At the v2-sregTM level, the (10-10) surface plane of hexagonal PtTi6Te2 (No. 189) (thickness t = 18.7 Å) shows an electron work function of 3.83 eV.
At the DFT-PBEsol level, the (100) surface plane of monoclinic Co4Fe5Ge (No. 12) (thickness t = 5.7 Å) shows an electronic density of states near the Fermi level (within about 0.2 eV) of 0.943 states/eV per atom, a spin polarisation in the vicinity of the Fermi level of -54.51 % and a largest local magnetic moment (spin contribution) of 2.932 Bohr magnetons.
At the PET-OMat-S (machine-learned potential) level, neutral antisite Ti on the Bi sublattice (TiBi) in tetragonal BiGaPd2Ti2 (No. 122) (24-atom simulation cell, with respect to the elemental phases) shows a ΔEf of 1.75 eV.
At the rigid-ion Morse (force field) level, triclinic Ti5SiO12 (No. 1) (remark: doubtful) shows a mixing energy relative to SiO2 and TiO2 in the C2/c structure of 8.957 meV atom⁻¹.
At the r2SCAN+SOC level, Pd-site Zn (Zn_Pd) (15-fold site) in orthorhombic Pd4V3 (No. 65) (sublattice concentration 1/16) shows a substitutional energy of -0.43 eV.
At the vdW-DF-C09 level, P substituting for Te (site 1 of 4) in Cd5Hg3Se4Te4 (Pm) (1 in 8) (remark: doubtful: it includes the strain energy of another functional's geometry) shows a substitutional energy of 1.13 eV.
At the DFT-r2SCAN level, monoclinic NiWHfSi3 (No. 6) shows an electronic density of states near the Fermi level (within about 0.4 eV) of 0.405 states/eV per atom.
According to r2SCAN+D3(BJ), monoclinic Bi3SbSeTe5 (No. 6) has a mean separation ⟨d⟩ between antimony and its 6 closest neighbors of 3.048 Å and a mean separation ⟨d⟩ between bismuth and its 6 closest neighbors of 3.112 Å.
At the r2SCAN+SOC level, a neutral H interstitial defect (H_i) in tetragonal Ga2Pt9Y (No. 123) (supercell of 24 atoms) shows an electronic density of states near the Fermi level (within about 0.4 eV) of 0.497 states/eV per atom.
At the DFT-PBEsol level, the (11-20) surface plane of rhombohedral NiCaO3 (No. 167) (thickness t = 10.6 Å) shows an electron work function of 6.12 eV.
At the PET-OMat-S (machine-learned potential) level, a neutral missing Au atom (VAu) in tetragonal AuPtSr2N (No. 123) (30-atom simulation cell, with respect to the elemental phases) shows a ΔEf of 1.25 eV.
At the LAK level, Pd3C (P6322) shows an electronic density of states near the Fermi level (within about 0.4 eV) of 0.398 states/eV per atom.
At the HSEsol level, the (11-20) surface plane of rhombohedral Al4RhYGe2 (No. 166) (thickness t = 8.2 Å) shows an electronic density of states near the Fermi level (within about 0.2 eV) of 0.286 states/eV per atom.
At the MS-B86bl level, a neutral missing P atom (VP) (site 2 of 4) in trigonal ZrHf3P4 (No. 156) (32-atom simulation cell, with respect to the elemental phases) (remark: doubtful: it includes the strain energy of another functional's geometry) shows a ΔEf of 3.80 eV.
At the DFT-r2SCAN level, monoclinic GaIn6As5Sb2 (No. 8) shows a lattice parameter a of 7.565 Å, a lattice constant b of 4.368 Å and a cell length c of 25.18 Å.
At the DFT-HSE06 level, LaY3Hf3ZrO14 (R-3m) shows a computed band-gap energy of 5.08 eV.
According to DFT-PBEsol, a neutral missing Ge atom (VGe) in tetragonal NiZr4Ge (No. 97) (24-atom simulation cell, with respect to the elemental phases) has a ΔEf of 3.55 eV.
According to DFT-r2SCAN, a film, in (100) orientation, of dititanium carbide (Ti2C) (thickness of about 10 Å, with substitution of the outermost Ti by Cr) has an electron work function of 3.92 eV.
At the DFT-r2SCAN level, TaCo2Ni (P4/mmm) shows an electronic density of states near the Fermi level (within about 0.4 eV) of 0.367 states/eV per atom, a spin polarisation in the vicinity of the Fermi level of -67.50 % and a largest local magnetic moment (spin contribution) of 0.621 Bohr magnetons.
At the DFT-HSE06 level, a neutral H interstitial defect (H_i) in triclinic Hg5CdTe6 (No. 1) (supercell of 24 atoms) shows a computed energy of the lowest unoccupied state relative to the highest occupied state of 0.000 eV.
According to r2SCAN+D3(BJ), Rh substituting for S (site 2 of 3) in TiS3 (P21/m) (1 in 24) has a net spin magnetisation per cell of 1 Bohr magnetons and a largest local magnetic moment (spin contribution) of 0.673 Bohr magnetons.
At the r2SCAN+D3(BJ) level, the (11-20) surface plane of trigonal AlSrSiH (No. 156) (thickness t = 12.6 Å) shows an ionisation energy of 4.16 eV.
At the MS-PBEl level, the (001) surface plane of orthorhombic AlCoTi (No. 63) (thickness t = 10.0 Å) shows an electron work function of 4.00 eV.
At the DFT (LDA) level, the (100) surface plane of orthorhombic ZnBeSe2 (No. 31) (thickness t = 9.5 Å) shows a computed Eg (direct) of 2.351 eV.
At the DFT-r2SCAN level, the (10-10) surface plane of trigonal Zr3Hf2N4 (No. 164) (thickness t = 8.3 Å) shows a surface formation energy of 2.51 J/m^2.
At the DFT-r2SCAN level, a neutral C vacancy (next to 1 Si and 3 Ti) in TiSi2NbC4 (P3m1) (32-atom cell) shows an electronic density of states near the Fermi level (within about 0.4 eV) of 0.269 states/eV per atom.
According to DFT-HSE06, the (001) surface plane of tetragonal Co8Mn (No. 139) (thickness t = 3.5 Å) has a computed band-gap energy of 0.00 eV.
At the HISS level, the (010) surface plane of monoclinic YHOSe (No. 11) (thickness t = 9.9 Å) shows a computed Eg (direct) of 3.978 eV.
According to DFT-HSE06, perovskite potassium tantalate has a computed maximum gap around the Fermi energy of 3.513 eV and a computed energy of the lowest unoccupied state relative to the highest occupied state of 3.513 eV. As measured, it has a band gap of 3.5 eV (n-type).
At the DFT-HSE06 level, Fe-site Ni (NiFe) in tetragonal FeCu3S4 (No. 121) (sublattice concentration 1/4) shows a net spin magnetisation per cell of 10 Bohr magnetons and a largest local magnetic moment (spin contribution) of 3.525 Bohr magnetons.
According to DD-RSH-CAM, P-site Si (SiP) in alpha-SrGeP2O8 (sublattice concentration 1/8) (remark: doubtful) has a computed maximum gap around the Fermi energy of 5.617 eV.
At the DFT-HSE06 level, Lu4C3 (I-43d) shows an orientationally averaged effective hole mass (harmonic average) of 0.208 m_e, a modulus of rigidity (Hill average) of 47.60 GPa, an E_Hill of 122.8 GPa, a C11 of 158.7 GPa, a C12 of 67.11 GPa and a C44 of 48.85 GPa.